First-principles data

SnSe in P3m1, using the GeSe cell parameters; DFT-HSE06; calculated band gap: 0.00 eV; vs measured: unstrained SnSe (Pnma): band gap = 0.9 eV (indirect)
ZrSn₂S₂Se₄ in C2/m, pressurized to 2 GPa; LDA (VWN) (remark: doubtful: the gap is so narrow that the bands may be crossed or inverted); calculated band gap: 0.03 eV